Simulation summary

With r2SCAN on HSE06 geometries, we obtain for a complex of a tellurium substitutional and an indium substitutional in silicon (charge 0, spin 1/2, about C3v symmetry, nucleus: In with 3 Si at 2.50 Å and 1 Te at 2.85 Å, part of the defect, 4.35 Å from the atom with the most spin) (remark: the cell is far too small for this state; the isotropic part lacks core polarization; in a test radical the isotropic part was over 25% off the all-electron value) a Fermi contact hyperfine parameter a of ¹¹⁵In of 41.4 MHz and a ¹¹⁵In dipolar hyperfine coupling T (A∥ = A_iso + 2T) of 3.68 MHz.
With ωB97M-V/SMD//B3LYP-D4, we obtain for the aqueous cleavage of the Si-O bond of Si(OSiH3)(OH)F-OSiH3 (a cluster model of SiO2) by OH⁻ with N(CH3)4⁺ (3 further explicit waters, etchant at 1 mol/L, its parts already together, associative path) (remark: this method missed its lab check) an activation free energy at 25 °C (largest rise from the reactants or any earlier minimum) of 58.9 kJ mol⁻¹ and a log10(k_Eyring/s⁻¹) per bond at 25 °C with 1 mol/L pre-associated etchant of 2.5.